First-principles data

At the SOGGA level, In2RuFeSc2 in Amm2, #38 (ε = +3.6% along [100], all other strain components zero) (remark: without LO-TO splitting) shows a maximum zone-center phonon frequency (no LO-TO splitting) of 274 cm^-1.
According to r2SCAN, AgScBaS2Se in Cmcm, #63 has a hole effective mass (harmonic mean over directions) of 0.586 mₑ.
At the EAM (force field) level, Cu5Ta in P4/mmm, #123 shows a lowest Γ-point phonon frequency excluding acoustic modes (imaginary reported as negative) of 75.62 cm^-1.
According to rVV10, Zn4SnSe4Te in R3m, #160 has a volume per atom of 27.1 Å^3/atom.
According to r2SCAN, Cd3Hg3S4Se2 in P3m1 has a lowest Γ-point phonon frequency excluding acoustic modes (imaginary reported as negative) of 17.26 cm^-1.
According to r2SCAN, Al6InMgBa2 in C222, #21 has an average nearest-neighbor distance around In (CN = 4) of 2.806 Å.
At the WC level, ZrHfCoFeMn2Si4 in P2, #3 shows an electronic density of states near the Fermi level (within about 0.4 eV) of 0.704 states/eV per atom, a spin polarisation of the electronic states near the Fermi level of -30.68 % and a largest on-site spin moment of 2.235 μ_B.
At the HSE06 level, Lu4SnC2Bi in P-6m2 shows a stiffness matrix element C33 of 172.1 GPa, a stiffness matrix element C44 of 50.91 GPa, a Voigt-Reuss-Hill Poisson ratio ν_VRH of 0.245, a longitudinal wave velocity of the polycrystalline aggregate of 3.971 km/s, an aggregate shear-wave velocity VS of 2.309 km/s and an elastic-constant Debye temperature TD of 276.5 K.